Computed values

formula & system & theory & remark & height relative to the topmost heavy atom of the surface before adsorption [Å] \\
\hline
clean hexagonal La$_2$O$_3$(0001) & F atom (in F4S; bonded to S; F-S 1.58 Å) of reacted SF6 (split into F4S (on La) and 2 × F (on La)), at a coverage of 0.83/nm² & r2SCAN+rVV10 & other products may be lower & 3.8 \\